First-principles data

Si (space group Fd-3m), recoiling Si atom, bonded to 4 Si, 144-atom cell at 0 K, kicked along [0.78 0.26 1], 25° from pointing at a bonded neighbour, on a line that passes 0.9 Å from the Si atom 3.7 Å ahead by r2SCAN molecular dynamics -> maximum PKA displacement at a recoil energy of 18.8 eV 2.94 Å, maximum PKA displacement at a recoil energy of 20.6 eV 3.02 Å
hafnon (hafnium orthosilicate), oxygen-site sulfur, in the growth that favours it most, with chemical potentials relative to the elements of 0 eV for S and -3.12 eV for O by r2SCAN with HSE06 band edges (remark: not checked against measurements) -> midgap formation energy 2.60 eV
bare Cu(111), reaction Hhfac → hfac* + H* (by O-H scission; Hhfac = hexafluoroacetylacetone (enol)), 0.88 nm² cell by rev-vdW-DF2//r2SCAN+rVV10 (remark: r2SCAN+rVV10 missed its lab check on barriers) -> reaction barrier from the adsorbed state 0.52 eV, transition-state energy relative to the separated reactants 0.40 eV
octafluorocyclobutane adsorbed on Ru(0001), with a full layer of H in fcc hollows, coverage 0.99 per nm², intact by rev-vdW-DF2 (remark: not checked against measurements) -> ΔE_ads (negative means binding) -0.28 eV
a-SiO2 (4.1 OH/nm²), reaction O-H* + Hf(NMe2)4 → O-Hf(NMe2)3* + HNMe2 (Hf(NMe2)4 = tetrakis(dimethylamido)hafnium) at a full inhibitor layer of CF3COOH (bound by CF3COOH + OH* → C2O2F3* + H2O; 3.4 per nm²), less one molecule per cell,, 1.45 nm² cell, gas at 10 Pa by transition-state theory on optB88-vdW//r2SCAN+rVV10 (remark: not checked against measurements; from a constrained structure, not a true saddle; one patch of a glass that a learned potential made; the slab has a lower form; with estimated vibrations) -> log10(k/s⁻¹) from the adsorbed state at 250 °C 6.1
Al2Lu (space group #227), stoichiometric crystal by RPBE + transition-state theory with r2SCAN vibrations (remark: the same calculation in r2SCAN missed its lab check on diffusion in compounds; a lower path may exist) -> local Arrhenius slope −kB ∂ln D/∂(1/T) at 300 °C for net-transport, non-tracer D of whole formula units 2.49 eV, common logarithm of the net-transport formula-unit diffusivity (not a tracer diffusivity) in cm²/s at 100 °C -35.1, common logarithm of the net-transport formula-unit diffusivity (not a tracer diffusivity) in cm²/s at 300 °C -23.3, common logarithm of the net-transport formula-unit diffusivity (not a tracer diffusivity) in cm²/s at 400 °C -20.1
substrate-free film of 6 cation layers cut parallel to (10-10) from a wurtzite-type AlN crystal (P63mc), 2×1 cell, with 1 NH3 taken up on each face per 31 Å² cell by r2SCAN+rVV10 (remark: not checked against measurements) -> average metal–NH2 bond length of surface μ_2-NH2 2.06 Å, average Bader charge on surface NH2 groups coordinated to 2 metal atoms -0.82 e
CH2CH(CH2)O(ads) → CH2CH(CH)O(ads) + H(ads) on the Ir(111) surface by optB88-vdW//rev-vdW-DF2 (remark: the same calculation in rev-vdW-DF2 missed its lab check) -> activation energy from the adsorbed reactant 0.91 eV
the reaction CH3NCH2* → CH2NCH2* + H* on Si-terminated NiSi2(111) by harmonic transition-state theory on rev-vdW-DF2 (remark: this method missed its lab check on barriers) -> log10 of the forward rate constant in s⁻¹ at 200 °C 5.2, log10 of the forward rate constant in s⁻¹ at 300 °C 6.4, log10 of the forward rate constant in s⁻¹ at 400 °C 7.3, log10(k_rev/s⁻¹) at 300 °C, per site at unit coverages 8.1, log10 of the probability of reaction per surface impingement from the gas at 300 °C -0.2
CaIn2 (space group #194), r2SCAN structure by PBEsol -> a-axis ρ₀λ figure of merit in the constant-mean-free-path approximation 43.7 ×10⁻¹⁶ Ω m², c-axis ρ₀λ figure of merit in the constant-mean-free-path approximation 96.3 ×10⁻¹⁶ Ω m², constant-mean-free-path ρλ (harmonic mean over the three principal axes) 53.4 ×10⁻¹⁶ Ω m²
180° domain wall on (100) in polar orthorhombic (Pca21) Hf0.5Zr0.5O2, with the tetragonal pattern kept and the polar layers shifted by half a cell, cations ordered in planes that alternate along c, at -1% biaxial strain across the polar axis by r2SCAN+rVV10 (remark: not checked against measurements) -> theoretical electronic band gap (of a single domain, on the supercell's k-mesh) 4.52 eV, theoretical electronic band gap (with the walls, on the supercell's k-mesh) 4.47 eV, valence band edge relative to the single-domain value 0.02 eV, Ec − Ec(single domain) -0.03 eV
wolfram (W) (space group #229), off-center substitutional H at the W site by PBEsol + defect scattering theory (remark: spin-orbit coupling would change it) -> dρ_0/dc (c → 0) 8.71 μΩ cm per at.%